Computed values

| Crystal | Space group | Case | Theory | Result |
|---|---|---|---|---|
| Li₂Si₅O₁₁ | No. 39 | - | r2SCAN+rVV10 | theoretical density 2.49 g/cm^3; E_compound − E_competing phases 12 meV/atom; cohesion energy 6.21 eV/atom |
| cubic perovskite RbMgF₃ | - | - | r2SCAN+rVV10 | theoretical density 4.20 g/cm^3; E_compound − E_competing phases -21 meV/atom; cohesion energy 4.66 eV/atom |
| chalcopyrite AgFeSe₂ | - | - | r²SCAN | theoretical density 5.56 g/cm^3; cohesion energy 3.47 eV/atom |
| La3Pt4 | I-43d | no spin | r²SCAN | theoretical density 11.66 g/cm^3; cohesion energy 6.10 eV/atom; N(EF) 0.49 per eV per atom |
| LaAu₂Si₂ | No. 139 | - | r2SCAN+rVV10 | theoretical density 10.10 g/cm^3; E_compound − E_competing phases -40 meV/atom; cohesion energy 5.00 eV/atom; N(EF) 0.26 per eV per atom |
| SrGaSn | No. 194 | - | r2SCAN+rVV10 | theoretical density 5.47 g/cm^3; E_compound − E_competing phases -20 meV/atom; cohesion energy 3.47 eV/atom; N(EF) 0.17 per eV per atom |
| SnGeF4 | C2 | - | rev-vdW-DF2 | theoretical density 4.36 g/cm^3; E_compound − E_competing phases 11 meV/atom |
| zinc-blende Sn₀.₅Ge₀.₅ | - | - | r2SCAN+rVV10 | theoretical density 5.59 g/cm^3; E_compound − E_competing phases 29 meV/atom; cohesion energy 3.73 eV/atom; N(EF) 0.00 per eV per atom |
| InGaS2 | P21/m | - | r2SCAN+rVV10 | theoretical density 4.32 g/cm^3; E_compound − E_competing phases 27 meV/atom; cohesion energy 3.67 eV/atom |
| Rb₃YP₂ | No. 72 | - | r²SCAN | theoretical density 2.98 g/cm^3; E_compound − E_competing phases 8 meV/atom; cohesion energy 2.99 eV/atom |
| BiAlBr6 | P-1 | - | r2SCAN+rVV10 | theoretical density 4.57 g/cm^3; E_compound − E_competing phases 1 meV/atom; cohesion energy 2.93 eV/atom |
| In₃AsSe₃ | No. 8 | - | r2SCAN+rVV10 | theoretical density 5.47 g/cm^3; cohesion energy 3.31 eV/atom |
| Sr2La2Sb3 | I-4 | - | r²SCAN | theoretical density 5.67 g/cm^3; E_compound − E_competing phases 33 meV/atom; cohesion energy 4.05 eV/atom; N(EF) 0.66 per eV per atom |
| BaRu₂P₂ | No. 139 | - | r²SCAN | theoretical density 6.69 g/cm^3; E_compound − E_competing phases -240 meV/atom; cohesion energy 5.36 eV/atom; N(EF) 0.32 per eV per atom |
| BaPt₂Ge₂ | No. 139 | - | r²SCAN | theoretical density 9.91 g/cm^3; cohesion energy 5.00 eV/atom; N(EF) 0.487 per eV per atom |
| Y₂IO₆Cl | No. 18 | - | r²SCAN | theoretical density 4.99 g/cm^3; E_compound − E_competing phases 48 meV/atom; cohesion energy 4.91 eV/atom |